[DFT (r2SCAN)] SnAu3Mg2Y3 [Amm2]: unscreened plasma energy of free electrons = 3.19 eV, least unscreened plasma energy over polarisations = 2.40 eV, lowest plasmon = 12.52 eV, plasmonic quality −ε1/ε2 at 633 nm = 0.20, sunlight absorbed by an opaque piece = 43 %, daylight through a 10 nm film = 26 %
[DFT (r2SCAN)] Pt9La2Sr [R-3m]: unscreened plasma energy of free electrons = 3.10 eV, least unscreened plasma energy over polarisations = 2.33 eV, plasmonic quality −ε1/ε2 at 633 nm = 0.19, sunlight absorbed by an opaque piece = 40 %, daylight through a 10 nm film = 23 %, width of hyperbolic range = 0.00 eV